1. interstitial H in amorphous In-Si-Zn oxide (In:Si:Zn = 3:1:2), 145-atom sample no. 1: r2SCAN (remark: a learned potential made the glass; not checked against measurements) arithmetic mean of the energies at all O sites, relative to the lowest-energy form found, at charge +1 0.99 eV, standard deviation of the energy over all O sites, charge +1 0.48 eV